Computed values

| compound | space group | case | functional | remark | ΔE_f [eV] |
|---|---|---|---|---|---|
| SrCa5Ag6 | P2/m | neutral Sr on the Ca site (SrCa) (site 3 of 3), 24-atom cell, from the pure elements | r2SCAN meta-GGA | - | 0.19 |
| Sc5RhAu4 | P4/mmm | neutral Sc on the Au site (ScAu) (8-fold site), 40-atom cell, from the pure elements | r2SCAN meta-GGA | - | 1.93 |
| MgNi3B | Pm-3m | neutral Ni on the Mg site (NiMg), 35-atom cell, from the pure elements | mBEEF | doubtful: it includes the strain energy of another functional's geometry | 2.17 |
| WTiMo2S8 | P3m1 | neutral S vacancy defect (VS) (site 2 of 8), 36-atom cell, from the pure elements | rVV10 | - | 3.11 |
| Ta2Nb2VN5 | P-6m2 | neutral Nb vacancy defect (Va_Nb), 40-atom cell, from the pure elements | r2SCAN meta-GGA | - | 3.99 |
| ZrTi3N | Pm-3m | neutral Ti vacancy defect (VTi), 40-atom cell, from the pure elements | DFT (PBEsol) | doubtful | 3.59 |
| In2AlPAs2 | P3m1 | neutral In-on-As antisite (site 2 of 4), 48-atom cell, from the pure elements | HSE06 hybrid DFT | doubtful: it includes the strain energy of another functional's geometry | 3.31 |
| PtCu6Zn | P4/mmm | neutral Zn vacancy defect (VZn), 32-atom cell, from the pure elements | BEEF-vdW | doubtful: it includes the strain energy of another functional's geometry | 1.08 |
| In6GaP4As3 | Cm | neutral As-on-In antisite (site 5 of 6), 42-atom cell, from the pure elements | r2SCAN meta-GGA | - | 2.12 |
| Mn2CuGe | P4/mmm | neutral Ge vacancy, 32-atom cell, from the pure elements | DFT-LDA | doubtful: it includes the strain energy of another functional's geometry | 3.83 |
| Ca5Ga2Al | Fmmm | neutral He in an interstitial position (He_i), 32-atom cell, from the pure elements | r2SCAN meta-GGA | - | 0.53 |
| MgRh2Ni | I-4m2 | neutral Mg on the Rh site (MgRh) (site 1 of 2), 32-atom cell, from the pure elements | WC | doubtful: it includes the strain energy of another functional's geometry | -0.25 |
| TaW4N5 | Cm | neutral O in an interstitial position (O_i), 30-atom cell, from the pure elements | HSE06 hybrid DFT | doubtful: it includes the strain energy of another functional's geometry | 3.21 |
| KTaO3 | C2/m | neutral Li in an interstitial position (Li_i), 30-atom cell, from the pure elements | GAM | doubtful: it includes the strain energy of another functional's geometry | 1.26 |
| GaAl6P4As3 | R3m | neutral Al vacancy defect (VAl) (site 3 of 6), 42-atom cell, from the pure elements | r²SCAN+D4 | - | 5.47 |
| Nb2Ru3Ni3Al4 | P1 | neutral Nb on the Ru site (NbRu) (site 1 of 3), 36-atom cell, from the pure elements | HSE06 hybrid DFT | doubtful: it includes the strain energy of another functional's geometry | 1.43 |
| Hf3TaC2N2 | Cmmm | neutral Ta vacancy defect (VTa), 32-atom cell, from the pure elements | PET-OMAD-S (machine-learned potential) | - | 2.92 |
| ordered Hf0.25Ti0.75Ge0.5Si1.5 | C2 | neutral Ge vacancy defect (VGe) (10-fold site), 36-atom cell, from the pure elements | r2SCAN meta-GGA | - | 1.97 |
| Zr2S3 | P-31c | neutral Xe in an interstitial position (Xe_i), 40-atom cell, S-rich | SevenNet-0 (machine-learned potential) | - | 5.33 |
| BeH2 | I-42d | neutral H vacancy defect (VH), 48-atom cell, Be-rich | r2SCAN meta-GGA | - | 1.60 |
| PtZn3 | Pm-3m | neutral H in an interstitial position (H_i), 32-atom cell, Pt-rich | HSE06 hybrid DFT | doubtful: it includes the strain energy of another functional's geometry | 0.86 |
| La3Pd2CuIn3 | P31m | neutral Cu-on-In antisite, 27-atom cell, from the pure elements | PET-OMAD-S (machine-learned potential) | - | 1.12 |
| NaAg2AlF6 | R-3 | neutral Li in an interstitial position (Li_i), 30-atom cell, from the pure elements | DFT (PBEsol) | - | -0.79 |
| Ga2Al2P3Sb | C2 | neutral Sb-on-Al antisite, 32-atom cell, from the pure elements | DFT (PBEsol) | - | 2.36 |
| FePt2Ga | I4/mmm | neutral Ga on the Pt site (GaPt), 32-atom cell, from the pure elements | r2SCAN meta-GGA | - | 1.30 |
| TaBi6O12 | R-3 | neutral He in an interstitial position (He_i), 38-atom cell, from the pure elements | vdW-DF3-opt2 | doubtful: it includes the strain energy of another functional's geometry | 0.48 |
| La3Sn4Bi | I4/mcm | neutral La vacancy defect (VLa) (8-fold site), 32-atom cell, from the pure elements | r²SCAN+rVV10 | doubtful: it includes the strain energy of another functional's geometry | 2.80 |
| 4H-GeC | P63mc | neutral Ge vacancy (site 2 of 2), 32-atom cell, C-rich | MS-B86bl | doubtful: it includes the strain energy of another functional's geometry | 6.60 |
| Ba3AgSb2O9 | P-3m1 | neutral H in an interstitial position (H_i), 45-atom cell, from the pure elements | AM05 | doubtful: it includes the strain energy of another functional's geometry | -1.00 |
| Zr2Sb | I4/mmm | neutral Sb vacancy defect (VSb), 30-atom cell, Zr-rich | PET-OMat-S (machine-learned potential) | - | 2.14 |
| Ba2ScTaO6 | P4/mmm | neutral O vacancy defect (VO) (next to 2 Ta), 40-atom cell, from the pure elements | r2SCAN meta-GGA | - | 6.82 |
| Ni7Ge4 | P-6m2 | neutral Ni vacancy defect (VNi) (site 1 of 4), 33-atom cell, Ni-rich | SevenNet-l3i5 (machine-learned potential) | - | 0.06 |